DFT results

1. Sr2Bi2O7 (Imma): r²SCAN+rVV10 net magnetization 0.0 μB/atom
2. hafnium lead carbide Hf15Pb6C10 (P-3m1, no. 164): r2SCAN meta-GGA net magnetization 0.0 μB/atom
3. Fe5AlSb2 (I4/mmm): r2SCAN meta-GGA (remark: the magnetic order is undecided) net magnetization 1.5 μB/atom
4. TlGaO2(OH)2 (P21/c): HSE06+D3 net magnetization 0.0 μB/atom